According to LDA+SOC, KLaI4 (P4/mmm) (remark: doubtful) has a mean electron effective mass of 1.57 electron masses. According to r2SCAN, V2MoO8 (Cmm2) (-1% biaxial strain in the (010) plane) has a mean electron effective mass of 1.04 electron masses. At the r2SCAN level, CsAlSe2 (C2/c) (remark: doubtful: two programs disagree under PBEsol) shows a mean electron effective mass of 0.29 electron masses. At the r2SCAN+rVV10 level, C5H3At2N (Fmm2) shows a mean electron effective mass of 0.80 electron masses.